Computed values

GGA-PBEsol run on monoclinic Ga3B5N6Sb2 [Pm] (remark: doubtful: the cells may differ in a second way, such as a distortion that only some of them made, so their differences needn't come from the stated change) finished: density of states within about 0.4 eV of the Fermi level = 0.128 states/eV per atom
GGA-PBEsol run on rhombohedral CaBi3Fe3TiO12 [R3], on the lattice of SrBi3Fe3TiO12 finished: density of states within about 0.4 eV of the Fermi level = 0.327 states/eV per atom, spin polarisation near the Fermi level = -94.19 %, largest spin moment on one atom = 3.637 μB
GGA-PBEsol run on CrBi4Te7 [C2/m], +0.8% biaxial strain in the (010) plane finished: density of states within about 0.4 eV of the Fermi level = 0.279 states/eV per atom, spin polarisation near the Fermi level = 48.82 %, largest spin moment on one atom = 3.524 μB, energy relative to the unstrained cell = 0.724 meV/atom, mean in-plane stress, positive in tension = 0.470 GPa
HSE run on trigonal Ag8CuSn3 [P3m1] (remark: doubtful) finished: density of states within about 0.4 eV of the Fermi level = 0.244 states/eV per atom
r²SCAN run on tetragonal Fe14MnCo [I4/mmm] finished: density of states within about 0.4 eV of the Fermi level = 0.825 states/eV per atom, spin polarisation near the Fermi level = -19.16 %, largest spin moment on one atom = 2.583 μB
r²SCAN run on trigonal SrFeRuO6 [P-31m] (remark: doubtful: the run may have ended in a false, metastable or unconverged electronic or spin state) finished: density of states within about 0.4 eV of the Fermi level = 0.420 states/eV per atom, spin polarisation near the Fermi level = -23.11 %
GGA-PBEsol run on trigonal Ca3Au2Zn2Sb4 [P-3m1], -1.2% biaxial strain in the (0001) plane finished: density of states within about 0.4 eV of the Fermi level = 0.153 states/eV per atom, energy relative to the unstrained cell = 3.432 meV/atom, mean in-plane stress, positive in tension = -1.805 GPa
GGA-PBEsol run on tetragonal HfTiPd4 [P42/mmc] finished: density of states within about 0.4 eV of the Fermi level = 0.605 states/eV per atom, energy relative to the Cmmm order = -7.688 meV/atom